Calculated properties

Sr2Au3Ge (R-3m), -1.5% biaxial strain in the (0001) plane / DFT (LDA) / calculated band gap 0.0 eV
BaNa₂S₂ (P-3m1, #164) / mTASK (remark: doubtful) / hole mass (harmonic mean over directions) 1.619 m_e